Computed values

PBEsol gives Ir3 Mg1 (Imm2, #44) (ε_biax = -2.25% in the (001) plane, all other strains zero) a wavenumber of the lowest-lying optical phonon at the Brillouin zone centre (negative if imaginary) of 126.5 1/cm.

HSE06 gives Hg3 S1 Se2 (C2/c, #15) a cell volume per atom of 30.4 Å^3/atom.

r²SCAN gives Cu1 Sr2 Zn1 (Amm2, #38) (constrained to the Sr2IrZn lattice) an electron-phonon coupling constant λ of 0.294 and an average distance an electron travels between collisions at 300 K of 9.038 nm.

PBE0 gives ordered Cs0.5Na0.5MgAs (P4mm, #99) an elastic modulus C33 of 25.06 GPa, an elastic modulus C44 of 4.97 GPa, a Poisson's ratio from the Hill-averaged bulk and shear moduli of 0.265, a longitudinal sound speed in the polycrystalline material of 3.307 km s⁻¹, an aggregate shear-wave velocity VS of 1.869 km s⁻¹ and a Debye temperature from elastic wave velocities of 201.0 K.

r²SCAN gives Rh1 Si2 Ta2 (P4/mbm, #127) a room-temperature resistivity of 90.2 μΩ cm.

PBEsol gives Pt4Pd6LiZn (I4/mmm) (remark: without LO-TO splitting) an ω_max(Γ) of 417 1/cm.

M06-2X gives carbon dioxide (Pnma, #62) (at 3 GPa) a calculated lowest direct bandgap of 11.33 eV.

evGW0@r2SCAN gives Al1 Cd1 Sb1 Se1 (R3m, #160) (-1% (0001) biaxial strain) a calculated VBM–CBM gap of 1.52 eV.

r²SCAN gives Ti6CN5 (R32) a cell volume per atom of 9.9 Å^3/atom.

HISS predicts that ordered ZnSn0.5Si0.5As2 (I-42m, #121) (-0.8% (001) biaxial strain) has a cell volume per atom of 22.8 Å^3/atom.

LDA predicts that Ag1 Au1 Ba1 Ca1 (F-43m, #216) has a ΔEf of -0.44 eV atom⁻¹.

rVV10 gives S2 Te2 W1 Zr1 (P3m1, #156) (at 4 GPa) a wavenumber of the lowest-lying optical phonon at the Brillouin zone centre (negative if imaginary) of 29.21 1/cm.

HSE06 predicts that La1 Mg1 Pd2 Si1 (I-4m2, #119) (constrained to the MgLaPd2Ga lattice) has a calculated VBM–CBM gap of 0.00 eV.

PET-OMAD-S (machine-learned potential) predicts that aluminium antimonide (-0.75% (110) biaxial strain) has a strain energy of 1.069 meV atom⁻¹ and a mean in-plane stress σ∥ (positive = tensile) of -0.786 GPa.

r²SCAN gives Ca4BaTe5 (I4/mmm) (on the lattice of Ca4PbTe5) a mean distance to the closest neighbouring atom of 3.139 Å and a mean bond length between the Ba site and its 6 nearest neighbours of 3.266 Å.

optPBE-vdW predicts that SrCaMgTeO6 (Cm) has a ΔEf of -2.53 eV atom⁻¹.